DFT results

CHCO adsorbed on Rh(111) precovered with 6.0 CH3C per nm², 1.01 nm² cell
functional: rev-vdW-DF2
smallest bond length between C of the adsorbate and Rh of the surface: 2.02 angstrom
d_C–H of the adsorbed species: 1.10 angstrom
intramolecular C–C bond length of the adsorbed species: 1.45 angstrom
d_C–O of the adsorbed species: 1.22 angstrom